Computed values

Within hybrid DFT (HSE06), ZrNF [P2_1/c, #14] is found to have a calculated energy gap of 3.29 eV. Sr2MnPt4Ga3 [P-4m2, #115] was studied in DFT (r2SCAN), where its average Bader charge of Sr equals 1.42 e, its average Bader charge of Mn equals 0.81 e, its average Bader charge of Pt equals -1.23 e and its average Bader charge of Ga equals 0.43 e. Within DFT (r2SCAN), ordered FeTe0.5S1.5 [Pm, #6] is found to have a formation energy per atom of -0.30 eV/atom. CaGeSi [P2/m] was studied in DFT (r2SCAN), where its shortest Si–Si bond length equals 2.41 angstrom, its first-neighbor distance r(Ge–Si) equals 2.48 angstrom and its first-neighbor distance r(Ca–Ge) equals 3.07 angstrom.